DFT results

amorphous InGaZnO_x (In/Ga/Zn molar ratio 1/1/4), O atom (bonded to 1 In, 1 Ga and 2 Zn; 2.99 Å from the defect) at an O vacancy holding one H (charge -1; as H on metal; the missing O was bonded to 1 In, 1 Ga and 1 Zn; nearest metals Ga at 2.0 Å, In at 2.1 Å, Zn at 2.4 Å, In at 3.2 Å and Zn at 3.5 Å)
functional: r2SCAN
remark: such values missed their lab check; a learned potential made the glass; it may ionize in a larger cell; metals trap two of the electrons, and in HSE06 such forms are almost never as stable as charge +1
¹⁷O quadrupolar coupling constant C_Q: -1.85 MHz
asymmetry parameter η of the electric field gradient tensor: 0.82